Within r²SCAN on HSE06 geometries, Fe at the Si position in alpha-quartz silicon dioxide (P3221) (charge +1, spin 3/2, about C2 symmetry, nucleus: Si with 4 O at 1.59 to 1.66 Å, 3.21 Å from the atom with the most spin, mean of 2 alike) is found to have a net spin on the atom (in its Voronoi cell) of 0.015 electrons.
Within r²SCAN+rVV10, a freestanding (100)-oriented HfO2 thin film 6 cation layers thick, cut from the ferroelectric orthorhombic Pca2_1 phase (polar axis: c, supercell: 1×2 (51 Å²), surfaces: bare, defects per supercell: 2 Al_Hf + 1 V_O, dopant position: second cation layer) (remark: this method missed its lab check; the doped film is only metastable; the doped film is only metastable with the dopants in the middle) is found to have a segregation energy from the film's middle (negative if favorable) of -0.478 eV per Al.
the reaction CH3CH2CH2CH* → CH3CH2CH2C* + H* on Si-terminated ZrSi2(021) (axes c < a < b) was studied in optB88-vdW//rev-vdW-DF2 (remark: not checked against measurements), where its reaction energy (each species adsorbed separately) equals -0.23 eV.
Within rev-vdW-DF2, CH2CH_ad → CH2_ad + CH_ad on NiSi(010) (Ni/Si-term., b < a < c) (remark: the surface itself rearranges; the barrier may be too low, as DFT didn't follow the whole path) is found to have a C-C distance in the transition state (breaking bond) of 2.09 Å, a magnitude of the transition state's imaginary frequency (rigid slab) of 216 cm-1, a net Bader charge on the adsorbate in the transition state of -1.66 e and a zero-point correction to the forward barrier of -0.06 eV.
diffusion of the Al self-interstitial in bulk L12 Al3Sc was studied in r²SCAN (remark: not checked against measurements), where its migration barrier equals 0.07 eV.
Within transition-state theory on r²SCAN+rVV10, the reaction [C2H3O2]* + Mo(C6H6)2 → [C2H3O2]Mo(C6H6)* + C6H6 at a full inhibitor layer of acetic acid (bound by AcOH → C2H3O2* + ½ H2; 7.4 per nm²) on clean W(110) (1.48 nm² supercell, gas pressure 10 Pa) (remark: not checked against measurements; a lower path may exist; a structure isn't fully relaxed; from a constrained structure, not a true saddle; with estimated vibrations) is found to have a log10 of the net rate per site in s⁻¹, ignoring competing reactions (150 °C) of -23.5, a log10 of the net rate per site in s⁻¹, ignoring competing reactions (250 °C) of -19.2 and a log10 of the net rate per site in s⁻¹, ignoring competing reactions (350 °C) of -16.1.
Within HSE06, interstitial F in HfZrO4 (P-1) (an ordered alloy) (remark: a lower state may be missing; this method missed its lab check) is found to have a lowest stable charge of -1 e.
Within r²SCAN on r²SCAN+rVV10 geometries, an N atom (bonded to 2 C and Hf, and to Zr of the surface; one of 2 alike) of intact adsorbed HfCp(NMe2)3 on bare m-ZrO2(-111) surface (coverage 0.75 × 10¹⁴ cm⁻²) is found to have a Bader charge of N (ground state) of -1.29 e, a Bader charge of N (with the core hole, counting its charge) of -1.21 e, an adsorbate's gain of Bader electrons with the core hole (which overstates the charge transfer) of 0.22 and a range of the initial-state N 1s shifts over the like atoms (highest less lowest) of 0.23 eV.
A Se atom (in HSe; bonded to H, and to 3 Ru of the surface) of reacted H2Se (split into HSe (on Ru) and H (on Ru)) on (2×2)-O/Ru(0001) (0.25 ML, hcp hollow) (coverage 0.99 × 10¹⁴ cm⁻²) was studied in PBEsol ΔSCF on r²SCAN+rVV10 geometries (remark: not checked against measurements; other products may be lower), where its core-level Se 3d5/2 binding-energy shift (relative to Se bonded to 2 H in gaseous H2Se, after adding the adsorbate-free surface's work function) equals -2.42 eV.
solid C13H36Si4 (SMILES C[Si](C)(C)C([Si](C)(C)C)([Si](C)(C)C)[Si](C)(C)C) (molecular crystal structure, sp. gr. P213, primitive cell containing 4 f.u.) was studied in r²SCAN+rVV10//rev-vdW-DF2 (remark: the same calculation in rev-vdW-DF2 missed its lab check on differences between like compounds), where its static sublimation energy (no vibrations) equals 108.1 kJ/mol and its sublimation enthalpy at 298 K equals 103.3 kJ/mol.
Within r²SCAN+rVV10//rev-vdW-DF2, the surface reaction RhCl(CO)2(ads) + BH2(ads) → Rh(CO)2(ads) + BH2Cl(ads) on Rh(211) (remark: this method puts whole depositions too far uphill; the slab's lower magnetic state isn't used) is found to have a reaction energy (each species adsorbed separately) of 0.21 eV.
Within PBEsol on rescaled r²SCAN geometries, titanium disilicide (Fddd) (lattice parameters ordered a < b < c) (remark: not checked against measurements) is found to have a bulk ballistic conductance per area at 300 K (along [001]) of 0.539 ×10¹⁵ S/m².
Within rev-vdW-DF2, Al(C2H5)(CH3O)(ads) on Al3Ta(110) with Al termination (remark: this method missed its lab check) is found to have a formation energy (against Al(s), CH4(g), H2O(g) and H2(g)) of 0.28 eV.
Within r²SCAN + T-matrix and Boltzmann transport, P in an interstitial position in germanium (+1 charge state, 1 × 10²⁰ defects per cm³, excluding phonon scattering by free carriers) (remark: this method missed its lab check on dopants that give free carriers) is found to have a lattice thermal conductivity at 300 K (with only the defect's force-constant change, as if it had no mass) of 21.1 W/(m K).
Within r²SCAN-D4//ωB97X-D3(BJ), the dissociative (e,2e) reaction of gas-phase TaCl3Br leading to neutral TaCl2Br and the Cl⁺ ion (remark: not checked against measurements; a ground state's spin is unsure) is found to have a thermochemical threshold energy at 0 K of 17.58 eV.
Within r²SCAN+rVV10 with PBEsol's Born charges and ε∞, Sc-substituted rutile TiO2 (8-f.u. supercell, 2 Sc_Ti, 1 oxygen vacancy) (lowest-energy configuration found, (110) film under +2% biaxial strain, space group Imm2, ideal rutile axes with a ≤ b, single domain, 0 K, constant strain) (remark: this method missed its lab check; functionals disagree on whether it's polar; for one orientation of the dopants; undoped rutile TiO2 comes out much too soft) is found to have a lowest principal static permittivity of 22.7, a middle principal static permittivity of 56.2 and a highest principal static permittivity of 288.
fluorine incorporated in place of oxygen in an amorphous oxide of In, Ga and Zn in the atomic ratio 5:1:6 (originally four-coordinate O site, 1.97 Å to Zn, 2.05 Å to In, 2.12 Å to In, 2.33 Å to Zn) was studied in HSE06 (relaxed in HSE06) (remark: a learned potential made the glass; not checked against measurements; one site in one model), where its reaction energy of filling the O vacancy (negative if favourable) (from ½F2, charge 0 when empty and +1 when filled, Fermi level at the conduction band minimum) equals -4.13 eV and its reaction energy of filling the O vacancy (negative if favourable) (from ½F2, charge +2 when empty and +1 when filled, Fermi level at the conduction band minimum) equals -3.96 eV.
Within optB86b-vdW on r²SCAN geometries, Ni at the Si position in molybdenum disilicide (I4/mmm) (remark: not checked against measurements; may not be converged with the cell's size) is found to have a solution energy (against bulk Ni and bulk Si) of 1.45 eV.
the reaction Mo((CH3)3CN)2(N(CH3)2)2(g) + 8 H2O(g) → Mo(s) + 2 CH3C(CH2)CH3(g) + 4 CO2(g) + 15 H2(g) + 2 N2(g) was studied in RPBE//rev-vdW-DF2 (remark: this method missed its lab check, putting depositions too far uphill), where its electronic reaction energy equals 5.66 eV, its reaction free energy with each gas at 1 bar (200 °C) equals -5.56 eV, its reaction free energy with each gas at 1 bar (300 °C) equals -7.27 eV and its reaction free energy with each gas at 1 bar (400 °C) equals -9.02 eV.
B on Si's site next to F on C's site in 4H-SiC (P63mc) (4H polytype, charge 0, Cs symmetry) was studied in PBEsol at r²SCAN's lattice, where its mean distance from B to 3 C neighbours (for the defect's B) equals 1.642 Å and its bond length F-Si (at the defect) equals 1.661 Å.
the cleavage of the Si–N bond of the silicon nitride cluster model SiF3-N(SiH3)2 by HF in aqueous solution (associative pathway, 3 additional explicit waters, etchant concentration 1 mol/L) was studied in ωB97M-V/C-PCM//B3LYP-D4 (remark: this method missed its lab check; the change with temperature is unreliable; ωB97M-V's Si-N barriers are far below those from measured etch rates), where its log10 of the Eyring rate per bond in s⁻¹ (80 °C, 1 mol/L of etchant) equals 4.7.
the aqueous conversion of [Pb(HO2)(H2O2)(OH)] (distorted trigonal pyramidal, singlet, ligand bound by 1 O and 1 OH, protonated at O ×2 and coordinated O) to [Pb(HO2)2(H2O)] (trigonal pyramidal, singlet, ligand bound by 2 O, protonated at O ×2) (balanced by liquid water; ligand, in any protonation state: peroxide) was studied in ωB97M-V/SMD//B3LYP-D4 with no outer waters (remark: not checked against measurements), where its standard Gibbs energy change at 25 °C equals -0.9 kJ/mol.
A surface Cu atom (bonded to H and 9 Cu, and to Al of the adsorbate; 0.1 Å above the adsorbate-free surface's top heavy atom) beside intact adsorbed AlHMe2 on clean Cu(111) (coverage 1.14 × 10¹⁴ cm⁻²) was studied in r²SCAN+rVV10, where its bond length Cu-H equals 1.59 Å, its shortest bond length Cu-Cu equals 2.51 Å, its longest bond length Cu-Cu equals 2.56 Å and its bond length Cu-Al (to the adsorbate) equals 2.49 Å.
BH2Cl_ads on iridium (111) was studied in r²SCAN+rVV10//rev-vdW-DF2 (remark: the same calculation in rev-vdW-DF2 missed its lab check), where its adsorption energy (negative if bound) equals -2.43 eV and its formation energy (against BH3(g), HCl(g) and H2(g)) equals -3.37 eV.